Compound & Space group & System & Theory & Remark & Result \\
\hline
Pt$_2$Si$_3$ & P6$_3$/mmc & uniaxial [11$\bar{2}$0] strain of -0.5% & PBEsol & - & reflectance R at λ = 589 nm 47.81 %; refractive index at 589 nm 2.989; absorption index k at 589 nm 2.645; refractive index at 193 nm 2.122; absorption index k at 193 nm 2.049 \\
Sr$_2$SnPtO$_6$ & Fm$\bar{3}$m & - & optB88-vdW & - & reflectance R at λ = 589 nm 18.96 %; refractive index at 589 nm 2.536; absorption index k at 589 nm 0.116; refractive index at 193 nm 1.958; absorption index k at 193 nm 0.852 \\
Zr2WSi2 & P4/mbm & - & TM & - & reflectance R at λ = 589 nm 52.30 %; refractive index at 589 nm 3.594; absorption index k at 589 nm 3.006; refractive index at 193 nm 2.352; absorption index k at 193 nm 2.359 \\
PtO2 & Pa-3 & - & PBEsol & - & reflectance R at λ = 589 nm 28.89 %; refractive index at 589 nm 3.076; refractive index at 193 nm 1.347 \\
Sr$_2$FeZnO$_6$ & Fm$\bar{3}$m & at a pressure of 6 GPa & PBEsol & - & reflectance R at λ = 589 nm 38.46 %; refractive index at 589 nm 3.166; absorption index k at 589 nm 1.795; refractive index at 193 nm 1.591; absorption index k at 193 nm 0.237 \\
ZrRuSi & P$\bar{6}$2m & uniaxial [11$\bar{2}$0] strain of +4.5% & LAK & doubtful: the k-mesh, or the interpolation on it, may be too coarse & reflectance R at λ = 589 nm 52.40 %; refractive index at 589 nm 4.233; absorption index k at 589 nm 2.861 \\
Ca$_2$Mg$_5$Si$_3$ & P4mm & - & r2SCAN & - & reflectance R at λ = 589 nm 47.90 %; refractive index at 589 nm 3.968; absorption index k at 589 nm 2.405; refractive index at 193 nm 0.671; absorption index k at 193 nm 1.940 \\
YLuN$_2$ & P$\bar{3}$m1 & at a pressure of 16 GPa & PBEsol & - & reflectance R at λ = 589 nm 29.31 %; refractive index at 589 nm 2.799; refractive index at 193 nm 2.432; absorption index k at 193 nm 1.082 \\
Pd5Al2 & C2/c & - & PBEsol & - & reflectance R at λ = 589 nm 59.75 %; refractive index at 589 nm 2.228; absorption index k at 589 nm 3.424; refractive index at 193 nm 1.548; absorption index k at 193 nm 1.476 \\
Fe$_3$NiN$_4$ & P$\bar{4}$3m & - & AM05 & - & reflectance R at λ = 589 nm 68.24 %; refractive index at 589 nm 2.713; absorption index k at 589 nm 4.514; refractive index at 193 nm 1.183; absorption index k at 193 nm 1.524 \\
HgSnSe & P2$_1$/m & using the HgGeSe cell parameters & PBEsol & - & reflectance R at λ = 589 nm 61.58 %; refractive index at 589 nm 3.941; absorption index k at 589 nm 4.076; refractive index at 193 nm 1.052; absorption index k at 193 nm 1.867 \\
BaBiO$_3$ & Pm$\bar{3}$m & at a pressure of 4 GPa & LAK & - & reflectance R at λ = 589 nm 0.578 %; refractive index at 589 nm 1.131; absorption index k at 589 nm 0.096; refractive index at 193 nm 2.330; absorption index k at 193 nm 0.755 \\
alpha-Ta$_2$C & P$\bar{3}$m1 & [1$\bar{1}$00]–[0001] shear strain: +2.25% & r2SCAN & - & reflectance R at λ = 589 nm 51.52 %; refractive index at 589 nm 3.561; absorption index k at 589 nm 2.929; refractive index at 193 nm 2.114; absorption index k at 193 nm 2.198 \\
MnAu$_5$ & Pmmn & ferromagnetic (010) sheets with alternating magnetization & r²SCAN-L & - & reflectance R at λ = 589 nm 71.17 %; refractive index at 589 nm 1.639; absorption index k at 589 nm 3.971; refractive index at 193 nm 1.417; absorption index k at 193 nm 1.459 \\
CrCo$_2$PdN & P4/mmm & - & MS1 & - & reflectance R at λ = 589 nm 47.73 %; refractive index at 589 nm 3.360; absorption index k at 589 nm 2.589; refractive index at 193 nm 1.329; absorption index k at 193 nm 1.815 \\
Li5AgSe4 & C2/m & - & PBEsol & - & reflectance R at λ = 589 nm 17.91 %; refractive index at 589 nm 1.409; absorption index k at 589 nm 1.030; refractive index at 193 nm 2.036; absorption index k at 193 nm 1.511 \\
In$_3$Al$_2$N$_3$Sb$_2$ & Imm2 & - & r2SCAN & - & reflectance R at λ = 589 nm 23.43 %; refractive index at 589 nm 2.809; absorption index k at 589 nm 0.406; refractive index at 193 nm 1.562; absorption index k at 193 nm 1.828 \\
FeSbO$_4$ & I4$_1$md & using the FeBiO$_4$ cell parameters & r2SCAN & doubtful: a missing or small moment may come from starting with too little spin, or none & reflectance R at λ = 589 nm 18.16 %; refractive index at 589 nm 2.023; absorption index k at 589 nm 0.865; refractive index at 193 nm 1.615; absorption index k at 193 nm 0.930 \\
Cs$_5$AuO$_2$Te & P4/mmm & - & HSE06 & - & reflectance R at λ = 589 nm 10.64 %; refractive index at 589 nm 1.968; absorption index k at 589 nm 0.000; refractive index at 193 nm 1.464; absorption index k at 193 nm 0.555 \\
Ti5Si3 & P63/mcm & - & LAK & - & reflectance R at λ = 589 nm 57.42 %; refractive index at 589 nm 3.208; absorption index k at 589 nm 3.525; refractive index at 193 nm 2.156; absorption index k at 193 nm 2.148 \\
In4N2AsSb & P-4m2 & - & r2SCAN & doubtful & reflectance R at λ = 589 nm 26.04 %; refractive index at 589 nm 2.817 \\
SnGeGa$_4$Se$_8$ & R3m & - & PBEsol & - & reflectance R at λ = 589 nm 32.47 %; refractive index at 589 nm 3.323; absorption index k at 589 nm 0.997; refractive index at 193 nm 1.250; absorption index k at 193 nm 2.379 \\
TaCu$_3$ & Pmmn & - & LDA & - & reflectance R at λ = 589 nm 54.94 %; refractive index at 589 nm 3.587; absorption index k at 589 nm 3.287; refractive index at 193 nm 1.296; absorption index k at 193 nm 2.084 \\
TaTi$_2$Si$_3$C$_6$ & P3m1 & - & r²SCAN+rVV10 & - & reflectance R at λ = 589 nm 35.81 %; refractive index at 589 nm 3.804; absorption index k at 589 nm 0.792; refractive index at 193 nm 1.836; absorption index k at 193 nm 1.880 \\
InGa$_4$AlN$_6$ & P3 & uniaxial [0001] strain of -1.5% & HSE12s & - & reflectance R at λ = 589 nm 14.85 %; refractive index at 589 nm 2.254; absorption index k at 589 nm 0.000; refractive index at 193 nm 2.781; absorption index k at 193 nm 0.697 \\
Mg$_4$IrPtAl$_2$ & P$\bar{6}$m2 & - & r2SCAN & - & reflectance R at λ = 589 nm 44.94 %; refractive index at 589 nm 3.027; absorption index k at 589 nm 2.403; absorption index k at 193 nm 1.744 \\
Mg$_5$Y & P4/mmm & - & r2SCAN & - & reflectance R at λ = 589 nm 72.09 %; refractive index at 589 nm 2.184; absorption index k at 589 nm 4.600; refractive index at 193 nm 0.347; absorption index k at 193 nm 1.463 \\
Nb$_5$Ta$_4$Co & P4/mmm & - & PBEsol & - & reflectance R at λ = 589 nm 62.70 %; refractive index at 589 nm 2.545; absorption index k at 589 nm 3.837; refractive index at 193 nm 0.999; absorption index k at 193 nm 2.997 \\
Ba$_2$CuFeO$_3$S & P4/nmm & ε$_{biax}$ = -1.2% in the (100) plane & r2SCAN & - & reflectance R at λ = 589 nm 20.42 %; refractive index at 589 nm 2.641; absorption index k at 589 nm 0.130; refractive index at 193 nm 2.015; absorption index k at 193 nm 0.945 \\
TaTi$_2$C & Cmmm & - & PBEsol & - & reflectance R at λ = 589 nm 52.31 %; refractive index at 589 nm 3.078; refractive index at 193 nm 1.599; absorption index k at 193 nm 2.238 \\
YPd$_5$Se & P4/mmm & - & LDA & - & reflectance R at λ = 589 nm 52.63 %; refractive index at 589 nm 3.050; absorption index k at 589 nm 3.058; refractive index at 193 nm 1.408; absorption index k at 193 nm 1.841 \\
HfZrVSe$_6$ & R3 & - & r²SCAN+D3(BJ) & - & reflectance R at λ = 589 nm 36.10 %; refractive index at 589 nm 3.209; absorption index k at 589 nm 1.540; refractive index at 193 nm 1.652; absorption index k at 193 nm 1.740 \\